Within DFT (r2SCAN), the tetragonal ScZrN2(110) surface (P4/mmm) (9.0 Å thin film) (remark: doubtful) is found to have a work function of 1.99 eV.

the monoclinic NbWGe2Si2(100) surface (C2/m) (12.2 Å thin film) was studied in DFT (r2SCAN), where its work function equals 4.32 eV.

The (10-10) surface of Ca6NiAs2 (P-62m) (13.6 Å film) was studied in DFT (r2SCAN), where its work function equals 2.45 eV.

Within hybrid DFT (HSE06), a (10-10) slab of LiYCu2P2 (approx. thickness 14 Å, Ag instead of the outermost Cu) is found to have a work function of 4.31 eV.

the hexagonal CrRu2(10-10) surface (P63/mmc) (14.2 Å thin film) was studied in DFT (r2SCAN) (remark: doubtful: the run may have ended in a false, metastable or unconverged electronic or spin state), where its work function equals 4.31 eV.

Within r2SCAN+D3(BJ), the (100) surface of CaY2As2 (P4/mbm) (3.9 Å film) is found to have a work function of 3.19 eV.

Within DFT (PBEsol), the monoclinic Ir2Co5(001) surface (C2/m) (5.6 Å thin film) is found to have a work function of 4.80 eV.

Within r2SCAN+SOC, the trigonal La3Bi2S(11-20) surface (P-3m1) (6.7 Å thin film) is found to have a work function of 3.19 eV.

Within DFT (r2SCAN), the tetragonal Ta4Cr(100) surface (I4/m) (3.6 Å thin film) is found to have a work function of 4.00 eV.

the rhombohedral ordered Ta0.5Nb0.5C(11-20) surface (R3m) (7.7 Å thin film) was studied in HSE12s+SOC, where its work function equals 4.02 eV.

The (0001) surface of Ti3Mo2 (R-3m) (9.1 Å film) was studied in r2SCAN+SOC, where its work function equals 3.71 eV.

Within r2SCAN+D3(BJ)-ATM, the cubic ordered Mg0.5Zn0.5La(110) surface (Fm-3m) (10.7 Å thin film) is found to have a work function of 2.95 eV.